Calculated properties

Formula  Space group  Case  Method  Remark  Result
SrTa2Ir2  I4/mmm  193Ir Mössbauer spectrum  r2SCAN meta-GGA  -  Ir quadrupole splitting -4.06 mm/s; electric field gradient V_zz at Ir -26.3 ×10²¹ V/m²; quadrupole asymmetry parameter for iridium 0.00
Au2 In1 Sr1  P6₃/mmc  197Au Mössbauer spectrum  r2SCAN meta-GGA  -  Au quadrupole splitting 1.66 mm/s; electric field gradient V_zz at Au 15.6 ×10²¹ V/m²; quadrupole asymmetry parameter for gold 0.00
Ca1 H2 O12 P4  P2₁/c  T = 300 K  r2SCAN meta-GGA  -  lattice contribution to the thermal conductivity along a within one grain of size 100 nm 1.5 W/(m·K); lattice thermal conductivity κ_L of an individual 100 nm crystallite along the b axis 1.8 W/(m·K); lattice thermal conductivity κ_L of an individual 100 nm crystallite along the c axis 3.0 W/(m·K)
Hg5 Se1 Te4  R3m  valence-band holes  r2SCAN + spin-orbit coupling  The undoped crystal's own electrons and holes change the coefficient by 10 μV/K or more up to 10¹⁹ per cm³ at 300 K, up to 10²⁰ at 600 K and up to 10²⁰ at 900 K, and the second set's often at heavier doping and lower temperature too. Those values, of which some even have their sign reversed, hang on the overlap, and on giving electrons and holes the same relaxation time. r2SCAN can close a real gap. HSE06 gives these bands no gap  max. power factor/τ (Seebeck magnitude ≥ 100 μV/K, T = 600 K) 9.6 ×10¹⁰ W/(m K² s); max. power factor/τ (Seebeck magnitude ≥ 100 μV/K, T = 900 K) 18 ×10¹⁰ W/(m K² s)
C1 Sc4  P-3m1  -  r2SCAN meta-GGA  -  mean atoms-in-molecules (AIM) charge on Sc 0.58 e
Al2 Ga1 N3  Cm  -  r2SCAN meta-GGA  signs depend on the cell's orientation  nonlinear optical coefficient d33 0.20 pm/V; nonlinear optical coefficient d31 -0.09 pm/V; nonlinear optical coefficient d12 -0.06 pm/V
LaIrF6  P-31c  193Ir Mössbauer spectrum  r2SCAN meta-GGA  -  Ir quadrupole splitting 0.29 mm/s; electric field gradient V_zz at Ir 1.86 ×10²¹ V/m²; quadrupole asymmetry parameter for iridium 0.00
a-Ti–O (33.3 at.% Ti and 66.7 at.% O)  -  interstitial Pt atom, site-averaged  r2SCAN meta-GGA  the same calculation in HSE06 failed its lab check; a learned potential made the glass  (2+/0) transition level above the valence band 2.19 eV
quaternary Heusler TiFeCoAl  -  valence-band holes  HSE06 + spin-orbit coupling  -  Seebeck coefficient S at T = 600 K and doping concentration 1e+18 cm⁻³ 644 μV/K; Seebeck coefficient S at T = 600 K and doping concentration 1e+19 cm⁻³ 446 μV/K; Seebeck coefficient S at T = 600 K and doping concentration 1e+20 cm⁻³ 254 μV/K; Seebeck coefficient S at T = 600 K and doping concentration 1e+21 cm⁻³ 102 μV/K
Sr2YSbO6  P21/c  holes  r2SCAN + spin-orbit coupling  The holes are so heavy that they may hop rather than move in bands, which the calculation assumes  highest power factor normalised by the relaxation time at 300 K 16 ×10¹⁰ W/(m K² s); highest power factor normalised by the relaxation time at 600 K 19 ×10¹⁰ W/(m K² s); highest power factor normalised by the relaxation time at 900 K 23 ×10¹⁰ W/(m K² s)
Ge3 La4 Zn1  Pmm2  -  r2SCAN meta-GGA  -  electric field gradient V_zz at Zn 4.26 ×10²¹ V/m²; quadrupole asymmetry parameter for zinc 0.67; abs(C_Q) for Zn 12.6 MHz; highest pure quadrupole resonance frequency of zinc 3.51 MHz
Al3 Au1 Hf2  R-3m  -  r2SCAN meta-GGA  -  electric field gradient V_zz at Hf -5.19 ×10²¹ V/m²; abs(C_Q) for Hf 423 MHz; highest pure quadrupole resonance frequency of hafnium 90.7 MHz; electric field gradient V_zz at Au 11.1 ×10²¹ V/m²; quadrupole asymmetry parameter for gold 0.00
tungsten sulfide selenide  P-3m1  valence-band holes  r2SCAN + spin-orbit coupling  The undoped crystal's own electrons and holes change the coefficient by 10 μV/K or more up to 10¹⁸ per cm³ at 600 K and up to 10¹⁹ at 900 K, and the second set's often at heavier doping and lower temperature too. Those values hang on the gap, and on giving electrons and holes the same relaxation time. r2SCAN usually makes a gap too narrow. HSE06 gives these bands a gap of 0.96 eV  highest power factor normalised by the relaxation time at 300 K 5.3 ×10¹⁰ W/(m K² s); highest power factor normalised by the relaxation time at 600 K 13 ×10¹⁰ W/(m K² s); highest power factor normalised by the relaxation time at 900 K 21 ×10¹⁰ W/(m K² s)
KCo(SeO4)2  P-3  -  r2SCAN+U  -  pressure derivative of the band gap 30.7 meV/GPa; computed volume deformation potential of the band gap a_V -0.76 eV; computed a_V (lowest direct gap) -0.87 eV; bulk modulus 24.7 GPa
Au1 Li4 Na1 O4  C2/m  -  r2SCAN meta-GGA  -  abs(C_Q) for Au 242 MHz; highest pure quadrupole resonance frequency of gold 122 MHz
Fe1 La2 Mg4 Pt1  Amm2  -  r2SCAN meta-GGA  -  spin-wave stiffness constant D 779 meV Å²; exchange stiffness 3.5 pJ/m
Mn3 Ni12 Sn1  P4/mmm  -  r2SCAN + spin-orbit coupling  -  MAE/V 0.092 MJ/m³; magnetic anisotropy energy (MAE) 0.0076 meV per magnetic atom; μ₀H_a 0.21 T; hardness parameter κ 0.31; BH_max limit 149 kJ/m³
Hg1 Te3 Zn2  Cc  -  r2SCAN+rVV10  -  per-axis rms displacement of Hg atoms from equilibrium at 298 K 0.164 Å; per-axis rms displacement of Zn atoms from equilibrium at 298 K 0.131 Å; per-axis rms displacement of Te atoms from equilibrium at 298 K 0.117 Å
CoSO₄·H₂O  C2/c  T = 300 K  r2SCAN+U  -  frequency at which the normalised accumulated lattice thermal conductivity for 100 nm crystallites reaches 50% 80 cm⁻¹
Se8 Ti1 V3  R-3m  -  r2SCAN + spin-orbit coupling  -  MAE/V -0.091 MJ/m³; magnetic anisotropy energy (MAE) -0.048 meV per magnetic atom
Mg3 O6 W1  R-3  vacant W site, Wyckoff site 3b, x = 0, y = 0, z = 0.5  r2SCAN with HSE06 band edges  -  unpaired electron count at charge +2 2; unpaired electron count at charge 0 2
F6 Fe1 K1 O1 Pb1  P2₁/m  -  r2SCAN+U  -  hull distance 0.0 meV per atom; density 4.44 g/cm^3; heat of formation with spin-orbit effects included -2.444 eV/atom
Ge₃N₄(10-10) (P31c) covered by Pb₂ZrTiO₆(100) (I4mm) [perovskite (110)]  -  -  r2SCAN+rVV10  -  work of separation 1.86 J/m2; interface dipole potential -2.10 eV
kermesite (Sb2OS2)  P-1  -  r2SCAN+rVV10 and r2SCAN  -  polaron mass for holes 2.5 m_0